formula; system; theory; remark; BDE at 0 K [eV]
gas-phase dissociation CuH(hfac) → CuH + hfac; hfac: hexafluoroacetylacetonato; B2GP-PLYP-D3(BJ)//ωB97X-D3(BJ); not checked against measurements; 2.39
splitting of a free MoCl5(SH) molecule into neutral MoCl4(SH) and Cl fragments; -; r2SCAN-D4//ωB97X-D3(BJ); not checked against measurements; 1.34